Simulation summary

| Crystal | Symmetry | System | Method | Remark | Isotropic ⁷³Ge hyperfine coupling a [MHz] | Axial ⁷³Ge hyperfine coupling b (A∥ = a + 2b) [MHz] |
|---|---|---|---|---|---|---|
| zinc blende SiGe | F-43m | interstitial copper atom (Cu_i), an ordered alloy, charge 0, spin 1/2, about Td symmetry, nucleus: Ge with 4 Si at 2.40 Å, 4.81 Å from the atom with the most spin, mean of 4 alike | r2SCAN on HSE06 geometries | probably depends on the cell's size; the isotropic part lacks core polarization | -7.25 | -0.12 |